Formula & Space group & Case & Theory & Work function Φ [eV] \\
\hline
CoRuP2 & P21/m & (001) surface, 11.5 Å film & DFT (r2SCAN) & 5.3 \\